Computed values

Crystal	System	Theory	Remark	Average cant angle of the tails, measured from the surface normal [°]
bare TiN(100)	ordered monolayer of the thiol C8H18S (R-SH → RS* + ½ H2, R = octyl), 4.48 molecules per nm², 2 per cell	rev-vdW-DF2	this kind of calculation missed its lab check; such tilts were far too large	40.5